Calculated properties

r2SCAN meta-GGA run on Ba2O(SO4) (I4/mcm, tetragonal) finished: volume = 19 Å³/atom
AMSET (on r2SCAN's bands) run on β-Ga2Se3 finished: mobility of electrons in the cell = 213.6 cm²/(V s), mobility of holes in the cell = 27.0 cm²/(V s)
r2SCAN+rVV10 run on ZnSnAsP (I212121, orthorhombic) finished: net moment = 0.0 μB/atom
r2SCAN meta-GGA run on coesite (SiO2) finished: bulk modulus = 105 GPa; vs experimental value: bulk modulus 91.35 GPa (coesite, 298 K)
G0W0 with spin-orbit coupling run on SiSe (Cmc21, orthorhombic) finished: calculated band gap = 1.4 eV
r2SCAN+U run on Sr16Fe16O47 (I4/mmm, tetragonal) finished: shear modulus = 97 GPa, Young's modulus = 241 GPa
r2SCAN meta-GGA run on TiMn2B4(110) surface (Immm, orthorhombic) finished: surface energy = 2.8 J/m2
r2SCAN+rVV10 run on Ca2HgAs2 (Cmc21, orthorhombic) finished: shear modulus = 28 GPa, Young's modulus = 70 GPa